First-principles data

PdSe2 (Pa-3), substitutional P on the Se site, substituted fraction x = 1/16; DFT-PBEsol; electronic DOS in a window of about ±0.4 eV centered on the Fermi energy 0.556 states/eV per atom